DFT results

With DFT (PBEsol), we obtain for a Mo6W3Nb(010) slab (space group P21/m) (8.9 Å slab) a WF of 4.71 eV. Calculations on a K2NiF4-type VSr2O4(001) slab (18.9 Å slab) with rev-vdW-DF2 (remark: doubtful) yield a WF of 2.09 eV. Calculations on the (100) surface of YTaAl (space group P4/nmm) (8.1 Å film) with DFT (PBEsol) yield a WF of 3.53 eV. With DFT (PBEsol), we obtain for a CuRhMg4(100) slab (space group I422) (6.3 Å slab) a WF of 3.42 eV.